Calculated properties

BiGeLa$_{3}$ [Cmcm] / r2SCAN+rVV10 / 44 component of the elastic stiffness tensor in Voigt notation 26.0 GPa / 55 component of the elastic stiffness tensor in Voigt notation 32.0 GPa / 66 component of the elastic stiffness tensor in Voigt notation 36.9 GPa
LaRh$_{3}$Pd$_{2}$ intermetallic [P6/mmm] / r²SCAN / unscreened Drude plasma energy 4.64 eV / minimum Drude plasma frequency over polarization directions 4.29 eV / lowest plasmon energy 9.81 eV / plasmonic quality factor −ε$_{1}$/ε$_{2}$ at 633 nm 0.49 / fraction of incident sunlight absorbed by an opaque specimen 32 % / light transmittance τ$_{v}$ of a 10 nm layer 20 %